Compound, Space group, Case, Method, Remark, Result, experiment
S at the Σ9 (114)[1-10] symmetric tilt boundary in body-centred cubic Mo, -, "interstitial occupancy, solute areal density of 2.37×10¹⁴ cm⁻²", DFT (r2SCAN), -, "minimum S-Mo distance 2.37 Å; S solute Bader net charge -1.15 e; segregation-induced normal expansion of the grain boundary, relative to the undecorated boundary 0.25 Å", -
CuAl2, "I4/mcm, no. 140", "off-stoichiometric, +0.2 at.% Al", PBEsol + transition-state theory with r2SCAN vibrations, the same calculation in r2SCAN missed its lab check on diffusion in compounds; a lower path may exist, "local Arrhenius slope −kB ∂ln D/∂(1/T) at 300 °C for net-transport, non-tracer D of Al along c 1.20 eV; base-10 logarithm of the net-transport diffusion coefficient of aluminum along [001], as distinct from its tracer value, in cm²/s at 100 °C -21.1; base-10 logarithm of the net-transport diffusion coefficient of aluminum along [001], as distinct from its tracer value, in cm²/s at 300 °C -15.4; base-10 logarithm of the net-transport diffusion coefficient of aluminum along [001], as distinct from its tracer value, in cm²/s at 400 °C -13.8", -
"SiH(NMe2)3 adsorbed on bare CoSi2(111), ending in a Si-Co-Si trilayer", -, 0.91 intact molecules per nm², r2SCAN+rVV10, "at best metastable, as a reacted form is lower in r2SCAN+rVV10", shortest bond from adsorbate N to surface Si 2.08 Å; maximum adsorption-induced Si–N bond length change 0.099 Å; maximum adsorption-induced C–N bond length change 0.056 Å; maximum adsorption-induced Si–H bond length change -0.028 Å, -
gaseous SiMe3(acac), -, name: (acetylacetonato)trimethylsilane, ωB97M-V without VV10//ωB97X-D3(BJ), not checked against measurements, orientationally averaged static electronic polarizability 19.9 Å³, -
TiSi2 (113) surface, "Fddd, no. 70", "outer planes as cut: Si/Si/Si/Si at depths of 0.0/0.6/0.8/1.4 Å, axes: 4.8 × 8.3 × 8.5 Å", optB88-vdW//rev-vdW-DF2, not checked against measurements, WF 4.97 eV, TiSi2 (Fddd): work function 3.95 eV
gas-phase reaction Ti(C5Me5)(OMe)3 + NH3 → Ti(C5Me5)(NH2)(OMe)2 + MeOH, -, -, r2SCAN-D4//PBE0-D3(BJ), not checked against measurements; the saddle lies below the separated products; the barrier from the reactants' complex may be much higher, "HTS − ΣH(separated reactants) at 298 K, one step 48.7 kJ mol⁻¹", -
N(CH3)2-covered Si-terminated NbSi2(10-12), -, 1.53 nm² surface supercell, RPBE//rev-vdW-DF2, not checked against measurements, "mean energy of formation per adspecies at a surface density of 0.7 nm⁻², relative to CH4(g), NH3(g) and H2(g) 1.75 eV; mean energy of formation per adspecies at a surface density of 2.0 nm⁻², relative to CH4(g), NH3(g) and H2(g) 1.81 eV; mean energy of formation per adspecies at a surface density of 3.3 nm⁻², relative to CH4(g), NH3(g) and H2(g) 2.08 eV; mean energy of formation per adspecies at a surface density of 3.9 nm⁻², relative to CH4(g), NH3(g) and H2(g) 2.18 eV", -
a-In–Ga–Zn–O with cation ratio In:Ga:Zn = 1:3:2, -, "O atom (bonded to 1 Ga and 3 Zn; to 1 Ga and 2 Zn without the defect; 3.11 Å from the defect) at interstitial H (charge -1; as a hydroxyl; nearest metals Ga at 2.3 Å, Zn at 2.6 Å, Ga at 2.7 Å, Zn at 2.9 Å and Zn at 3.3 Å)", LAK on r2SCAN geometries, "such values missed their lab check; a learned potential made the glass; metals trap two of the electrons, and in HSE06 such forms are almost never as stable as charge +1; the sign means little, as η is near 1", nuclear quadrupole coupling constant C_Q of ¹⁷O 3.36 MHz, -
interstitial H near the interface of amorphous ZrO2 on amorphous Al2O3, -, "0.6 Å into the amorphous Al2O3 from interface 1, bonded to 1 O at charge +1, bonded to 2 Zr at charge -1", hybrid DFT (HSE06), one site in one model; this method missed its lab check, "Hubbard U of the defect level, U_eff, with q = 0 as the middle charge state -3.24 eV", -
dissociation of adsorbed AlClI into AlI* and Cl* on Al-terminated Al3Ta(110), -, -, r2SCAN+rVV10//rev-vdW-DF2, this method puts whole depositions too far uphill; the surface itself rearranges, reaction energy with each species adsorbed separately 0.62 eV, -
amorphous InGaZnO4 (cooled at 3 K/ps), -, "O atom (bonded to 1 In and 3 Zn; 3.21 Å from the defect) at an O vacancy holding two H (charge +2; as one H on metal and a hydroxyl; the missing O was bonded to 3 In and 1 Zn; nearest metals In at 2.1 Å, In at 2.1 Å, In at 2.6 Å, Zn at 2.7 Å and Ga at 3.2 Å)", DFT (r2SCAN), "not checked against measurements; a learned potential made the glass; without the cell's charged background, about 0.2 eV higher per unit of positive charge; with the core hole its sign may differ", O 1s BE shift (initial state only) vs. mean O BE of the defect-free film -0.21 eV; initial-state ΔBE(O 1s) vs. the same atom without the defect 0.03 eV, -
reaction Ru(C6H6)(chd)(g) + 31/2 O2(g) → Ru(s) + 12 CO2(g) + 7 H2O(g), -, "chd: 1,3-cyclohexadiene", rev-vdW-DF2, "this method missed its lab check, putting depositions too far uphill", "electronic reaction energy ΔEr -65.15 eV; reaction free energy ΔG(T = 200 °C, pi = 1 bar for each gas) -66.23 eV; reaction free energy ΔG(T = 300 °C, pi = 1 bar for each gas) -66.54 eV; reaction free energy ΔG(T = 400 °C, pi = 1 bar for each gas) -66.86 eV", -
sapphire (Al2O3), -, "Si–H defect pair (Si_Al–H_i), charge +1, spin 1/2, about C1 symmetry, nucleus: O with 4 Al at 1.86 to 1.99 Å and 1 H at 2.02 Å, 2.02 Å from the atom with the most spin", r2SCAN on HSE06 geometries, this charge is never the stable one; in a test radical the isotropic part was over 25% off the all-electron value, isotropic ¹⁷O hyperfine constant A_iso -45.7 MHz; A_dip(¹⁷O) (A∥ = A_iso + 2A_dip) -10.8 MHz, -
bare wurtzite ZnO(10-10), -, "reaction Zn* + 2 CF3COOH(g) → Zn vacancy holding 2 H + Zn(CF3COO)2(g) at a top Zn atom (originally bonded to 3 O), 1.34 nm² cell", rev-vdW-DF2//r2SCAN+rVV10, r2SCAN+rVV10 missed its lab check on which materials etch, overall reaction energy per atom removed -0.32 eV, -
reaction IrOCl2(g) + e⁻ → IrCl2⁺(g) + O(g) + 2e⁻, -, -, ωB97M-V//ωB97X-D3(BJ), not checked against measurements, thermodynamic threshold energy at 0 K 14.07 eV, -
Si(001) with an overlayer of SiO2 (model 3), -, Si atom (bonded to 4 Si at 2.34 to 2.37 Å; 3.9 Å from the defect's centre; 8.8 Å into the Si from the interface) at a Si vacancy (charge 0; 8.8 Å into the Si from the interface) in a stack, PBEsol ΔSCF on HSE06 geometries, atoms' shifts narrowly missed their lab check; one small model of the interface; the frozen core made Si's shifts 12% too large in test molecules, Si 2p binding energy shift with respect to the same atom without the defect -0.11 eV; initial-state component of the Si 2p CLS vs. the same atom in the defect-free cell -0.05 eV; final-state component of the Si 2p CLS vs. the same atom in the defect-free cell -0.06 eV, -
Ni3In2S2, "R-3m, no. 166", r²SCAN geometry, HSE06 + Boltzmann transport with a constant relaxation time, the same calculation in r2SCAN missed its lab check on Hall coefficients for a constant mean free path; so anisotropic that a polycrystal's value can lie far from the mean, ordinary low-field Hall coefficient RH for B ∥ a at 295 K (negative for electrons) 0.583 ×10⁻¹⁰ m³/C; ordinary Hall resistivity per unit field ρH/B at 295 K for weak B along c (negative for electron-like conduction) 5.10 ×10⁻¹⁰ m³/C; orientationally averaged weak-field ordinary Hall coefficient at 295 K 2.09 ×10⁻¹⁰ m³/C, -
interstitial H in amorphous Ga-Zn oxide (Ga:Zn = 1:5), -, -, hybrid DFT (HSE06), "a learned potential made the glass; the activation energy is too high, to judge by measurements", "spread (σ) between samples of the long-range migration energy barrier from the most stable site, charge +1 0.19 eV", -
Cl/Cu(110) at a coverage of 1.4 atoms/nm², -, "recoil ejection of Cl from the surface, single recoil event of 4.014 eV, outermost Cl knocked outward at 0° to the surface normal, 2 Cl-Cu bonds to the substrate, 0.72 nm² supercell at 0 K", r2SCAN molecular dynamics, the fragment may still share charge with the slab where its flight was stopped, Cl restoring force (t = 13.04 fs) 1.98 eV/Å; Cl restoring force (t = 24.44 fs) 1.86 eV/Å; Cl restoring force (t = 40.91 fs) 1.30 eV/Å; Cl restoring force (t = 57.68 fs) 0.79 eV/Å; Cl restoring force (t = 81.7 fs) 0.34 eV/Å, -
amorphous SiO2 slab carrying 4.1 F atoms per nm² of surface, -, "etch step (*O)2SiF2 + HF(g) + NH3(g) → (*O)SiF3 + *OH + NH3(g) (HF breaking the Si-O back bond, with NH3 as the proton's relay), at the Si atom initially bonded to two F (1.56, 1.58 Å) and two O (1.60, 1.61 Å), 1.61 Å bond cleaved, 1.45 nm² surface cell", HSE06-D3(BJ)//r2SCAN+rVV10 with a ωB97M-V cluster correction, "r2SCAN+rVV10 missed its lab check on barriers; a barrierless path may exist; a higher saddle may lie on the way; a lower adsorbed state, with the proton already passed, may exist; one patch of a glass that a learned potential made; one site of one small amorphous model; the saddle covers only a later part of the step; the surface is metastable, as it has a lower form", "E(TS) − E(adsorbed reactants) 0.21 eV; overall reaction barrier, taken as the greatest climb from any state to a later one on the energy profile including desorption 0.79 eV", -
"(Mg, Si)-codoped w-AlN with Mg on 4.17% and Si on 4.17% of cation sites", -, "fully relaxed, single Al44Mg2Si2N48 SQS", DFT (LDA), -, static k value perpendicular to the c-axis at fixed strain 8.12; static relative permittivity εr along c at constant strain 9.58, -
cassiterite (SnO2), -, "F-for-O substitution (FO), charge state +1, free-carrier scattering neglected, defect concentration 1 × 10²⁰ cm⁻³, directionally averaged", PBEsol (partly with r2SCAN force constants) + T-matrix and Boltzmann transport, the same calculation in r2SCAN missed its lab check on dopants that give free carriers; the defect's scattering is probably a little low, "thermal conductivity (lattice part, 200 K) 56.5 W/mK; thermal conductivity (lattice part, 400 K) 25.4 W/mK; thermal conductivity (lattice part, 600 K) 16.2 W/mK", -
unsupported (111) nanosheet comprising 3 cationic layers of m-HfO2 (P21/c), -, 4 O replaced by 2 F apiece on each surface per 49 Å² cell, r2SCAN+rVV10, not checked against measurements, "tensile surface stress along the 7.26 Å in-plane lattice vector (compression negative) -0.92 N/m; transverse surface stress (90° to the 7.26 Å cell axis, tensile > 0) 0.33 N/m; magnitude of the surface shear stress along the 7.26 Å cell edge 1.30 N/m", -
gaseous Cu(acac)(C2H4), -, name: (acetylacetonato)(ethylene)copper, ωB97M-V without VV10//ωB97X-D3(BJ), -, μ 0.25 D, -